First-principles data

When Cs2ThAu2Se4 in C2/m, No. 12 is calculated with r2SCAN meta-GGA, the Cs-site bond length averaged over the 11 nearest neighbours is 3.887 Å.